Simulation summary

Task: estimate the r²SCAN result for BaPtZn (space group P6̄m2).
Answer: formation energy per atom -0.73 eV per atom

Task: estimate the r²SCAN result for a (0001) film of Ni2Sn3 (about 12 Å thick, with Ge for the outermost Sn).
Answer: workfunction 4.68 eV

Task: estimate the HSE result for the (100) surface of ScTiIr (space group Pnma) (9.7 Å film).
Answer: workfunction 2.92 eV

Task: estimate the MGGAC result for the neutral manganese vacancy in MgMnSi (space group P4/nmm) (24-atom cell).
Answer: D(E) averaged from about 0.4 eV below to about 0.4 eV above E_F 0.448 states/eV per atom, spin polarization near E_F -11.84 %, total magnetic moment per cell 16.98 Bohr magnetons and largest on-site spin moment 3.021 Bohr magnetons